Within HSE06 hybrid DFT, interstitial H in Li8TaNb7O24 (space group R3) is found to have a trap level Et − Ev (+/0) of 4.34 eV, a trap depth Ec − Et (+/0) of 0.79 eV, a trap level Et − Ev (0/-) of 4.73 eV and a trap depth Ec − Et (0/-) of 0.40 eV. Within PBE0, the Ga_Al-Ti_Al complex in wurtzite AlN is found to have a trap level Et − Ev (+/0) of 3.96 eV and a trap level Et − Ev (0/-) of 5.36 eV. The (110) surface of Cs2HfI6 (space group Fm-3m) (ending in half a plane of I over Cs2HfI2) was studied in r²SCAN+rVV10, where its mean of the two principal surface stresses (tension positive) equals 0.0 N/m. Within PBE0, Hf on Si's site next to interstitial O in beta-Si3N4 (space group P63/m) (remark: the host may rearrange around O_i(-2)) is found to have an association energy ((Hf_Si-O_i) (q = -2) formed from Hf_Si (q = 0) + O_i (q = -2), positive = bound) of 1.29 eV.